Calculated properties

| Formula | Space group | Case | Method | Remark | ²⁷Al principal hyperfine constant A_ii (smallest in magnitude) [MHz] | Intermediate-magnitude principal value of the ²⁷Al hyperfine tensor [MHz] | Principal ²⁷Al hyperfine coupling of largest magnitude [MHz] |
|---|---|---|---|---|---|---|---|
| AlN | - | cadmium incorporated on the aluminum sublattice (CdAl), charge +1, spin 1, about C1 symmetry, nucleus: Al with 4 N at 1.87 to 1.91 Å, 1.91 Å from the atom with the most spin | hybrid DFT (HSE06) | the isotropic part lacks core polarization | -10.3 | -11.6 | -11.8 |
| θ-Al2O3 | C2/m | N on O's site next to a vacancy of Al, charge -3, spin 1/2, on the Al site with 4 O at a mean 1.77 Å and the O site with 3 Al at a mean 1.83 Å, about Cs symmetry, nucleus: Al with 6 O at 1.80 to 2.08 Å, part of the defect, 6.52 Å from the atom with the most spin | hybrid DFT (HSE06) | the isotropic part lacks core polarization | -0.05 | -0.07 | 0.14 |
| baddeleyite (ZrO2) | - | aluminum-aluminum pair (AlZr–AlZr), charge -1, spin 1/2, about C1 symmetry, nucleus: Al with 4 O at 1.84 to 1.88 Å, part of the defect, 2.65 Å from the atom with the most spin | hybrid DFT (HSE06) | this charge is never the stable one; the isotropic part lacks core polarization | -11.2 | -12.1 | -12.5 |
| ZnO | - | silver-aluminum pair (AgZn–AlZn), charge +1, spin 1/2, about C1 symmetry, nucleus: Al with 4 O at 1.75 to 1.79 Å, part of the defect, 3.46 Å from the atom with the most spin | hybrid DFT (HSE06) | the isotropic part lacks core polarization | -0.29 | -0.35 | 0.59 |